Relaxed structures from a DFT study of perovskite SrZrO3 with 1 Si for Zr in 8 formula units; stress-free

They can include metastable forms, forms that only their symmetry keeps from distorting, and reference structures, such as a clean host or a free molecule. Many lattices were held, and may come from another functional. Learned potentials proposed many of the starting structures, and made any amorphous part.

A crystal, started in the perovskite structure (Sr8Zr7SiO24), relaxed in PBEsol with the lattice free:
{"group": "R-3", "cell": {"a": 11.425, "c": 13.977}, "sites": [["O", "18f", 0.0149, 0.2287, 0.7363], ["O", "18f", 0.0162, 0.2861, 0.2324], ["O", "18f", 0.0347, 0.1635, 0.4127], ["O", "18f", 0.073, 0.918, 0.9235], ["Si", "3a", 0, 0, 0], ["Sr", "6c", 0, 0, 0.2542], ["Sr", "18f", 0.0158, 0.5105, 0.7486], ["Zr", "3b", 0, 0, 0.5], ["Zr", "9d", 0, 0.5, 0.5], ["Zr", "9e", 0, 0.5, 0]]}

A crystal, started in the perovskite structure (Sr8Zr7SiO24), relaxed in r2SCAN+rVV10 with the lattice free:
{"group": "R-3", "cell": {"a": 11.454, "c": 13.998}, "sites": [["O", "18f", 0.0147, 0.2294, 0.7367], ["O", "18f", 0.0156, 0.2849, 0.2329], ["O", "18f", 0.0358, 0.164, 0.413], ["O", "18f", 0.0728, 0.9187, 0.9236], ["Si", "3a", 0, 0, 0], ["Sr", "6c", 0, 0, 0.2523], ["Sr", "18f", 0.0157, 0.5101, 0.7486], ["Zr", "3b", 0, 0, 0.5], ["Zr", "9d", 0, 0.5, 0.5], ["Zr", "9e", 0, 0.5, 0]]}

A crystal, started in the perovskite structure (Sr8Zr7SiO24), relaxed in LDA with the lattice free:
{"group": "R-3", "cell": {"a": 11.332, "c": 13.848}, "sites": [["O", "18f", 0.0158, 0.228, 0.7354], ["O", "18f", 0.0173, 0.2877, 0.2314], ["O", "18f", 0.033, 0.1631, 0.4123], ["O", "18f", 0.0731, 0.9181, 0.9235], ["Si", "3a", 0, 0, 0], ["Sr", "6c", 0, 0, 0.2548], ["Sr", "18f", 0.0163, 0.511, 0.7486], ["Zr", "3b", 0, 0, 0.5], ["Zr", "9d", 0, 0.5, 0.5], ["Zr", "9e", 0, 0.5, 0]]}
